Calculated properties

At the transition-state theory on PBEsol with r²SCAN+rVV10's prefactor level, a lone ruthenium adatom on a pseudomorphic Ta monolayer film on Mo(110) (remark: not checked against measurements; the added element's arrangement is assumed) shows a rate per path of hopping in the easiest direction (25 °C) of 1.2 s⁻¹, a rate per path of hopping in the easiest direction (100 °C) of 350 s⁻¹, a rate per path of hopping in the easiest direction (250 °C) of 220000 s⁻¹ and a rate per path of hopping in the easiest direction (400 °C) of 7.7e+06 s⁻¹.

At the RPBE level, interstitial H at the 1/2⟨111⟩ edge dislocation in Fe (Im-3m) (Burgers vector 1/2⟨111⟩, line along ⟨112⟩, glide plane (110), one defect per 7.0 Å of line) (remark: the same calculation in r2SCAN missed its lab check; functionals differ widely in iron) shows a binding energy to the dislocation (positive if they attract) of 0.31 eV.

According to r²SCAN+rVV10, monolayer WS₂ with an adsorbed Co_3 cluster (most favorable stacked or standing-up configuration) has a shortest Co-Co distance within the cluster of 2.27 Å, a shortest distance to a surface S atom of 2.07 Å, a net Bader charge on the cluster of 0.77 e, a net Hirshfeld spin moment on the cluster of 5.0 μB and an adhesion energy against the free cluster frozen in this shape (positive if bound) of 3.35 eV.

According to ωB97M-V//ωB97X-D3(BJ), the gas-phase dissociative electron attachment e⁻ + GeMe2(iPr) → GeMe(iPr)⁻ + CH3 (remark: not checked against measurements) has a thermochemical threshold energy at 0 K of 1.46 eV.